DFT results

Crystal, Symmetry, Functional, 400–700 nm absorption cross section per volume of a sphere in water in the small-particle limit [μm²/μm³], 700–1350 nm absorption cross section per volume of a sphere in water in the small-particle limit [μm²/μm³]
hexagonal PdIn2Ga3, "P6_3/mmc, hexagonal", DFT (r2SCAN), 6.4, 1.4